{"compound": "CuInSn2", "space_group": "P4/mmm", "system": "neutral Cu vacancy, 32-atom cell, from the pure elements", "method": "HSE06", "remark": "doubtful: it includes the strain energy of another functional's geometry", "E_f [eV]": -0.09}
{"compound": "BeTi", "space_group": "Pm-3m", "system": "neutral Ti vacancy, 64-atom cell, Be-rich", "method": "PBEsol", "remark": "doubtful", "E_f [eV]": 2.33}
{"compound": "TaWMo2", "space_group": "Imm2", "system": "neutral W-on-Mo antisite (next to 2 Mo, 4 Ta and 2 W), 36-atom cell, from the pure elements", "method": "PET-OMat-S (machine-learned potential)", "E_f [eV]": 0.10}
{"compound": "In3AlAs4", "space_group": "I-42m", "system": "neutral In vacancy (site 1 of 2), 40-atom cell, from the pure elements", "method": "LDA", "remark": "doubtful", "E_f [eV]": 3.50}
{"compound": "MgSn2", "space_group": "R32, #155", "system": "neutral Sn-site vacancy (VSn) (next to 4 Mg and 8 Sn), 24-atom cell, Sn-rich", "method": "LDA", "remark": "doubtful: it includes the strain energy of another functional's geometry", "E_f [eV]": 0.40}
{"compound": "CaAu", "space_group": "Cmcm, #63", "system": "neutral Au-site vacancy (VAu), 24-atom cell, Au-rich", "method": "HSE06", "remark": "doubtful: it includes the strain energy of another functional's geometry", "E_f [eV]": 1.42}
{"compound": "In2Ga3Al3P8", "space_group": "Pm, #6", "system": "neutral Al-site vacancy (VAl) (site 1 of 3), 32-atom cell, from the pure elements", "method": "r²SCAN+rVV10", "E_f [eV]": 5.08}
{"compound": "MgZn2Se3", "space_group": "I-4m2, #119", "system": "neutral Cu at an interstitial site (Cu_i), 30-atom cell, from the pure elements", "method": "MS0", "remark": "doubtful: it includes the strain energy of another functional's geometry", "E_f [eV]": 2.73}
{"compound": "Ti5Te8", "space_group": "C2/m, #12", "system": "neutral Ti-site vacancy (VTi) (8-fold site), 26-atom cell, Te-rich", "method": "MACE-MPA-0 (machine-learned potential)", "E_f [eV]": -0.81}
{"compound": "Zn7S4Se3", "space_group": "Cm", "system": "neutral S vacancy (site 4 of 4), 28-atom cell, from the pure elements", "method": "PET-OMat-S (machine-learned potential)", "E_f [eV]": 3.52}
{"compound": "Mg8SiGe3", "space_group": "Pm-3m", "system": "neutral Ge interstitial, 24-atom cell, from the pure elements", "method": "HSE06", "remark": "doubtful: it includes the strain energy of another functional's geometry", "E_f [eV]": 2.28}
{"compound": "Pb7Se3Te4", "space_group": "P1, #1", "system": "neutral Te-site vacancy (VTe) (site 3 of 4), 42-atom cell, from the pure elements", "method": "PET-MAD-S 1.6 (machine-learned potential)", "E_f [eV]": 2.44}
{"compound": "Ba2Pd4GaSb3", "space_group": "P-4m2, #115", "system": "neutral Ga-on-Sb antisite (GaSb) (4-fold site), 30-atom cell, from the pure elements", "method": "r²SCAN", "E_f [eV]": 0.44}
{"compound": "PtNi2Ag3O6", "space_group": "C2/m, #12", "system": "neutral Ag-site vacancy (VAg) (site 1 of 2), 36-atom cell, from the pure elements", "method": "r²SCAN+rVV10", "remark": "doubtful: it includes the strain energy of another functional's geometry", "E_f [eV]": 0.94}
{"compound": "Mo2AsP", "space_group": "P-6m2, #187", "system": "neutral Mo-on-As antisite (MoAs), 36-atom cell, from the pure elements", "method": "HSE06", "remark": "doubtful: it includes the strain energy of another functional's geometry", "E_f [eV]": 3.93}
{"compound": "AgCu2Zn3", "space_group": "P4/mmm, #123", "system": "neutral Cu-site vacancy (VCu), 24-atom cell, from the pure elements", "method": "LDA", "remark": "doubtful: it includes the strain energy of another functional's geometry", "E_f [eV]": 0.84}
{"compound": "PtSiSb", "space_group": "Pbca", "system": "neutral Sb-on-Pt antisite, 24-atom cell, from the pure elements", "method": "r²SCAN", "E_f [eV]": 4.42}
{"compound": "Sc4As2SeS", "space_group": "P2/m, #10", "system": "neutral N at an interstitial site (N_i), 32-atom cell, from the pure elements", "method": "LDA", "remark": "doubtful: it includes the strain energy of another functional's geometry", "E_f [eV]": -0.11}
{"compound": "Zr4GaGeC2", "space_group": "P-6m2, #187", "system": "neutral native Zr interstitial (Zr_i), 32-atom cell, from the pure elements", "method": "PBEsol", "remark": "doubtful", "E_f [eV]": 0.93}
{"compound": "TiRhCuAl", "space_group": "F-43m, #216", "system": "neutral Ti-site vacancy (VTi), 32-atom cell, from the pure elements", "method": "MACE-MPA-0 (machine-learned potential)", "E_f [eV]": 1.52}
{"compound": "Hg2Zn2SeTe3", "space_group": "P3m1, #156", "system": "neutral Hg-site vacancy (VHg) (next to 1 Se and 3 Te), 32-atom cell, from the pure elements", "method": "r²SCAN+D3(BJ)+SOC", "remark": "doubtful: it includes the strain energy of another functional's geometry", "E_f [eV]": 1.32}
{"compound": "BaAu2SiSe4", "space_group": "I222", "system": "neutral Si-on-Au antisite, 32-atom cell, from the pure elements", "method": "PBEsol", "E_f [eV]": 1.50}
{"compound": "Ag4CuAl3", "space_group": "P2/m", "system": "neutral Al vacancy (next to 8 Ag and 4 Al), 32-atom cell, from the pure elements", "method": "LDA", "remark": "doubtful: it includes the strain energy of another functional's geometry", "E_f [eV]": 0.77}
{"compound": "SnSiGe2", "space_group": "P3m1", "system": "neutral Ge-on-Si antisite (next to 1 Ge and 3 Sn), 32-atom cell, from the pure elements", "method": "PBEsol", "remark": "doubtful", "E_f [eV]": -0.12}